With HSE06, we obtain for Cd substituting for Ga (4-fold site) in Ca2Ga2O5 [Ima2] (25% Cd) a highest spin magnetic moment among all atomic sites of 0.227 Bohr magnetons.
Calculations on CoSi [No. 14] with HISS yield a mean density of states in a window of roughly ±0.4 eV centred on EF of 0.099 states/eV per atom.
With HSE06, we obtain for a (11-20)-oriented surface of ordered Mg0.2Hg0.4Zn0.4Te [No. 160] (4.5 Å thick film) a surface formation energy of 0.2 J m-2.
Calculations on Sn2Pd6Te [No. 189] with HSE06 yield a mean density of states in a window of roughly ±0.4 eV centred on EF of 0.299 states/eV per atom.
With PBEsol, we obtain for a (100)-oriented surface of Mo3Nb2Ti [No. 35] (9.5 Å thick film) a mean density of states in a window of roughly ±0.2 eV centred on EF of 1.081 states/eV per atom.
With HSE06+D3(BJ), we obtain for Pt2ZrS2Se4 [No. 156] a mean density of states in a window of roughly ±0.4 eV centred on EF of 0.087 states/eV per atom.
With r2SCAN, we obtain for a neutral ruthenium vacancy defect in GaIr6Ru [No. 123] (periodic cell with 32 atoms) a mean density of states in a window of roughly ±0.4 eV centred on EF of 0.803 states/eV per atom.
Calculations on Ba2Ta5Nb3O12 [Fmmm] with SevenNet-l3i5 (machine-learned potential) yield a shear sound speed (polycrystalline) of 2.913 km s⁻¹ and a ΘD (elastic) of 406.8 K.
Calculations on germanium incorporated on the arsenic sublattice in FeZr6As2 [No. 157] (sublattice concentration 1/6) with r2SCAN+rVV10 yield a substitutional energy of 0.9 eV.
Calculations on MoCuAl4 [P4/mmm] with EAM (force field) (remark: doubtful: it relaxed to a cell whose proportions differ from the given one's by over 8%) yield an average volume per atom of 19 A^3/atom.
With r2SCAN, we obtain for a neutral arsenic vacancy defect in PtAs [No. 164] (supercell size: 36 atoms, chemical potential limit: As-rich) a formation energy of 2.9 eV.
Calculations on PdFe2Zr5 [No. 140] with r2SCAN yield a lattice parameter a of 7.271 Å and a cell length c of 11.24 Å.
With PBEsol, we obtain for a (100)-oriented surface of Cu3Ir [No. 129] (5.4 Å thick film) a mean density of states in a window of roughly ±0.2 eV centred on EF of 0.801 states/eV per atom.
With PBEsol, we obtain for a neutral Co vacancy (next to 10 Co and 2 Ge) in Co8Ge [I4/mmm] (27-atom cell) a mean density of states in a window of roughly ±0.4 eV centred on EF of 1.123 states/eV per atom, a spin polarisation in the vicinity of the Fermi level of -51.06 %, a total magnetic moment per cell of 33.11 Bohr magnetons and a highest spin magnetic moment among all atomic sites of 1.607 Bohr magnetons.
With r2SCAN+D3(BJ), we obtain for Se substituting for S (3-fold site) in Bi4As2S3 [P-3m1] (1 in 12) a substitutional energy of 0.0 eV.
Calculations on a neutral oxygen vacancy defect (next to 1 V and 1 W) in W2NbVO10 [No. 99] (28-atom simulation cell, with respect to the elemental phases) with HSE06 (remark: doubtful: it includes the strain energy of another functional's geometry) yield a formation energy of 3.0 eV.
Calculations on La2Pt3AgSn4 [P-4m2] with HSE06 yield a mean density of states in a window of roughly ±0.4 eV centred on EF of 0.353 states/eV per atom.
With PBEsol, we obtain for boron incorporated on the carbon sublattice (3-fold site) in Cr2Y2C3 [No. 12] (sublattice concentration 1/12) a substitutional energy of 0.4 eV.
With HSE06, we obtain for Pt3Mo [No. 139] a mean density of states in a window of roughly ±0.2 eV centred on EF of 0.527 states/eV per atom and a mean carrier speed at the Fermi energy of 5.897 10⁵ m/s.
Calculations on the (100) surface of YAu2Al2 [I4/mmm] (10.2 Å film) with PBEsol yield a workfunction of 4.4 eV.
Calculations on a neutral Nb vacancy (site 1 of 4) in TaNb7N5 [Amm2] (26-atom cell) with r2SCAN+SOC yield a mean density of states in a window of roughly ±0.4 eV centred on EF of 0.481 states/eV per atom.
With HSEsol, we obtain for a two-dimensional structure of CrAgO3F [No. 12] (2-layer slab) a CBM effective mass of 3.29 m0.
Calculations on Bi2MgF12 [No. 2] with HSE06+D3 yield a calculated direct band gap of 4.777 eV.
With PBEsol, we obtain for CuPt3Ni2Co4 [No. 8] an average volume per atom of 12 A^3/atom.